{"formula": "ZnHg3Se4", "sg": "I-42m", "xc": "DFT (r2SCAN)", "cell volume per atom [Å3/atom]": 27.6}
{"formula": "CuCl3", "sg": "C2/m", "case": "-3.6% uniaxial strain along [001]", "xc": "MACE-MPA-0+D3(BJ) (machine-learned potential)", "cell volume per atom [Å3/atom]": 21.6}
{"formula": "Sc5SbAs4", "sg": "Immm", "xc": "DFT-PBEsol", "DOS within ~0.2 eV of E_F [states/eV per atom]": 0.165}
{"formula": "Zn2SnMgTe4", "sg": "C2/m", "xc": "DFT (LDA)", "theoretical E_gap [eV]": 0.00}
{"formula": "SnSi7", "sg": "Amm2", "case": "+2.25% uniaxial strain along [001], other dimensions held", "xc": "mTASK", "theoretical direct gap E_g,dir [eV]": 1.138}
{"formula": "GaMg3Sr2", "sg": "R-3m", "xc": "DFT-PBEsol", "DOS within ~0.4 eV of E_F [states/eV per atom]": 0.680, "highest Γ-point phonon frequency of the simulation cell [cm⁻¹]": 271.0}
{"formula": "B19 TiAu", "sg": "Pmma", "case": "-1% biaxial strain in the (100) plane", "xc": "PET-OMat-S (machine-learned potential)", "elastic strain energy [meV atom⁻¹]": 2.468, "mean in-plane stress σ_∥ (positive = tensile) [GPa]": -2.345}
{"formula": "Ru6ScP4", "sg": "P-6m2", "xc": "LAK", "DOS within ~0.4 eV of E_F [states/eV per atom]": 0.433}